First-principles data

Ge₄NF₄Cl (Cm), freestanding sheet, 2L / HSE06@PBE (remark: doubtful) / electron affinity χ 2.04 eV
W₂MoVS₈ (P3m1), Sb_S center (site 6 of 8), 12.5% Sb doping / r²SCAN+rVV10 / DOS within ~0.4 eV of E_F 0.217 states/eV per atom / spin polarization near the Fermi level -21.63 % / net spin magnetisation per cell 0.921 Bohr magnetons / largest atomic spin magnetic moment 0.945 Bohr magnetons
In₄P₃N (P4̄3m) / PET-OMAD-S (machine-learned potential) / highest zone-center phonon frequency of the computed cell 437.0 1/cm / mixing energy relative to InP and InN in the F4̄3m structure 83.66 meV per atom
roquesite (copper indium sulfide), (110) surface, 3.9 Å thick film / PBE / E_surf 0.32 J m-2
InGa₃Se₄ (P2₁/m), neutral Va_In center, calculated in a cell of 32 atoms / r²SCAN+D3(BJ)-ATM (remark: doubtful: the moment doesn't fit the electron count, so bands are partly filled on this k-mesh) / net spin magnetisation per cell 0.873 Bohr magnetons / largest atomic spin magnetic moment 0.152 Bohr magnetons
rocksalt manganese(II) oxide (001) (Fm3̄m), 17.4 Å thick film / vdW-DF-C09 (remark: not the ground state) / DOS within ~0.2 eV of E_F 0.489 states/eV per atom / spin polarization near the Fermi level 21.54 % / largest atomic spin magnetic moment 4.413 Bohr magnetons
BaSrAl2As2 (Pm), neutral Al vacancy (site 1 of 2), 24-atom cell, from the pure elements / PET-MAD-S 1.6 (machine-learned potential) / formation energy -0.18 eV
Cd2AsCl (P3m1), (11-20) surface, 8.9 Å film / HSE06 / calculated direct gap E_g,dir 1.439 eV
LaAgAl₃ (I4mm), Sn_Al center (5-fold site), sublattice concentration 1/27 / r2SCAN (remark: doubtful) / energy of substitution 0.08 eV
CdSnGe₂Te₂ (R3m), neutral Va_Ge center (next to 1 Cd and 3 Ge), calculated in a cell of 24 atoms / PBE+D3(BJ) / DOS within ~0.4 eV of E_F 0.374 states/eV per atom
WMoO₄ (Cm), freestanding sheet, 5L / CHGNet 0.3.0+D3(BJ) (machine-learned potential) / energy of cleavage 0.36 J m-2
CdZnSSe (Pmm2), +2% biaxial strain in the (010) plane, {100} in the parent tetragonal cell / PBE / unit cell dimension a 4.059 Å / b-axis lattice constant 4.156 Å / cell parameter along the c axis 6.004 Å
CdHg₂Te₃ (010) (Imm2), 13.8 Å thick film / revPBE+D3(BJ) / VBM depth below vacuum 4.96 eV
columbite titanium dioxide (100), 6.8 Å thick film / MACE-MPA-0+D3(BJ) (machine-learned potential) / E_surf 1.47 J m-2 [lab value: TiO2 (rutile, P42/mnm): mean surface energy = 2.2 J/m² (anhydrous surface)]
RuRh (P-6m2), (11-20) surface, 8.1 Å film / PBEsol / E_surf 3.35 J m-2
silicon carbide (100) (Ama2), 7.2 Å thick film / AM05 / WF 4.50 eV [lab value: SiC (phase not stated): work function = 3.5 eV (apparent (Richardson) work function, thermionic emission)]
HfTiN (100) (Pmn2₁), 6.2 Å thick film / AM05 / WF 2.62 eV
InAlPAs (P3m1), neutral As vacancy (next to 3 Al and 1 In), 36-atom cell / LDA (remark: doubtful) / net spin magnetisation per cell 0.333 Bohr magnetons / largest atomic spin magnetic moment 0.084 Bohr magnetons
Al₂PAs (112̄0) (R3m), 11.8 Å thick film / r2SCAN / VBM depth below vacuum 5.79 eV
Li₂CdSiGe₂ (R3m), neutral Ge_Si center, 24-atom cell, μ_i = μ_i(pure element) / RPBE (remark: doubtful: it includes the strain energy of another functional's geometry) / formation energy -0.26 eV
Ta₄CP₃ (Pm3̄m) / PET-OMat-S (machine-learned potential) / cell volume per atom 15.0 A^3/atom
SrAg2 (Imma), (110) surface, 6.0 Å film / PBEsol / E_surf 0.85 J m-2
SbNbS₄ (P6̄m2), W_Nb center, sublattice concentration 1/4 / MACE-MPA-0 (machine-learned potential) (remark: doubtful: it includes the strain energy of another functional's geometry) / energy of substitution 0.76 eV
W₃MoS₈ (Pmm2), neutral Va_W center (site 2 of 3), calculated in a cell of 24 atoms / HSE06 / calculated HOMO-LUMO energy gap ΔE_HL 0.109 eV